DFT results

compound & case & method & remark & result \\
\hline
the transition state of the gas-phase ligand exchange SnCl4 + Si2H6 → SnHCl3 + SiH3SiH2Cl & singlet path & ωB97X-D3(BJ) & - & interatomic distance R(Sn-Cl) of the cleaving bond 2.44 Å; Mayer bond index of the breaking Sn···Cl bond 0.64; interatomic distance R(Si-H) of the cleaving bond 1.69 Å; Mayer bond index of the breaking Si···H bond 0.45; interatomic distance R(Sn-H) of the incipient bond 1.86 Å; Sn–H Mayer bond order (forming bond) 0.47 \\
gaseous SnCl2 & name: tin dichloride & ωB97X-D3(BJ) & - & Sn(center)–Cl(ligand) distance 2.349 Å; Cl–Sn–Cl angle 98 deg \\
gas-phase formation of Sn(CH₃O)Cl and HCl from SnCl₂ and CH₃OH by protonolysis & - & ωB97X-D3(BJ) & - & reacting Sn-Cl bond length in reactant 1 2.35 Å; Mayer bond index for the Sn-Cl bond that reacts in the first reactant 1.01; Hirshfeld partial charge on the Sn atom of the first reactant 0.49 e; length of the reacting H–O bond in the second reactant 0.96 Å; MBO of the reacting H–O bond in reactant 2 0.98 \\
the transition state of the gas-phase silylation SnCl4 + Si2H6 → Sn(SiH3)Cl3 + SiH3Cl & singlet path & ωB97X-D3(BJ) & - & interatomic distance R(Sn-Cl) of the cleaving bond 2.54 Å; Mayer bond index of the breaking Sn···Cl bond 0.56; length of the Si-Si bond being cleaved 2.53 Å; breaking-bond Si-Si bond order (Mayer) 0.57; interatomic distance R(Sn-Si) of the incipient bond 2.72 Å; Sn–Si Mayer bond order (forming bond) 0.50 \\
vapor-phase SiCl₂ insertion into a bond of SnCl₄ producing Sn(SiCl₃)Cl₃ & - & ωB97X-D3(BJ) & - & Sn···Cl distance for the cleaved bond in the product 3.70 Å; MBO(Sn···Cl) for the cleaved bond in the product 0.03; distance between the newly bonded Sn and Si atoms in the product 2.52 Å; BO_Mayer(Sn–Si) of the new bond in the product 0.84; distance between the newly bonded Si and Cl atoms in the product 2.02 Å; BO_Mayer(Si–Cl) of the new bond in the product 1.26 \\
gaseous SnCl3(NMe2)⁺ & doublet, cation of: trichloro(dimethylamido)tin & ωB97X-D3(BJ) & - & Sn(center)–Cl(ligand) distance 2.250 Å; distance between the tin and nitrogen atoms 2.139 Å; smallest angle between two Sn–Cl bonds at the same Sn atom 115 deg; ∠(Cl–Sn–Cl)_max 116 deg; θ_min(Cl–Sn–N) 101 deg; ∠(Cl–Sn–N)_max 103 deg \\
gaseous [SnCl4]2 & - & PBE0-D3(BJ) & - & Sn-Cl bond length (central atom to ligand) 2.290 Å; central Sn atomic charge from intrinsic atomic orbitals 1.29 e; Bader partial charge on the Sn centre 2.08 e; interatomic distance between the two central atoms 4.870 Å \\
gaseous SnCl2I2⁺ & doublet, cation of: dichlorodiiodotin & ωB97X-D3(BJ) & - & Sn(center)–Cl(ligand) distance 2.242 Å; Sn(center)–I(ligand) distance 2.656 Å; Cl–Sn–Cl angle 116 deg; angle between the Sn–Cl and Sn–I bonds 115 deg; I–Sn–I angle 75 deg \\
gaseous SnCl2(NCMe) & name: (acetonitrile)dichlorotin & ωB97X-D3(BJ) & - & Sn(center)–Cl(ligand) distance 2.392 Å; distance between the tin and nitrogen atoms 2.607 Å; Cl–Sn–Cl angle 95 deg; angle between the Sn–Cl and Sn–N bonds 88 deg \\
gaseous SnCl2(C2H4)⁺ & doublet, cation of: dichloro(ethylene)tin & ωB97X-D3(BJ) & - & Sn(center)–Cl(ligand) distance 2.275 Å; shortest centre–ligand Sn–C bond distance 2.524 Å; largest Sn–C separation between centre and ligand 2.752 Å; smallest C2H4-Sn-Cl angle 98 degrees; largest C2H4-Sn-Cl angle 99 degrees; Cl–Sn–Cl angle 114 deg \\
gaseous SnCl3(NCO)⁺ & doublet, cation of: trichloro(isocyanato)tin & ωB97X-D3(BJ) & - & Sn(center)–Cl(ligand) distance 2.235 Å; distance between the tin and nitrogen atoms 2.213 Å; smallest angle between two Sn–Cl bonds at the same Sn atom 117 deg; ∠(Cl–Sn–Cl)_max 118 deg; θ_min(Cl–Sn–N) 95 deg; ∠(Cl–Sn–N)_max 101 deg \\
gaseous SnCl2(NHMe2) & - & PBE0-D3(BJ) & - & Sn-Cl bond length (central atom to ligand) 2.421 Å; Sn-N bond length (central atom to ligand) 2.360 Å; central Sn atomic charge from intrinsic atomic orbitals 0.69 e; Bader partial charge on the Sn centre 1.19 e \\
gaseous SnCl(OH)⁺ & doublet, cation of: chloro(hydroxo)tin & ωB97X-D3(BJ) & - & distance between the tin and chlorine atoms 2.251 Å; distance between the tin and oxygen atoms 1.918 Å; angle between the Sn–Cl and Sn–O bonds 113 deg \\
gaseous SnCl2(OMe2)⁺ & doublet, cation of: dichloro(dimethyl ether)tin & ωB97X-D3(BJ) & - & Sn(center)–Cl(ligand) distance 2.281 Å; distance between the tin and oxygen atoms 2.143 Å; Cl–Sn–Cl angle 115 deg; θ_min(Cl–Sn–O) 98 deg; ∠(Cl–Sn–O)_max 99 deg \\
gaseous SnCl3(NEtMe)⁺ & doublet, cation of: trichloro(ethylmethylamido)tin & ωB97X-D3(BJ) & the ion is at best metastable & Sn(center)–Cl(ligand) distance 2.253 Å; distance between the tin and nitrogen atoms 2.130 Å; smallest angle between two Sn–Cl bonds at the same Sn atom 114 deg; ∠(Cl–Sn–Cl)_max 116 deg; θ_min(Cl–Sn–N) 103 deg; ∠(Cl–Sn–N)_max 104 deg \\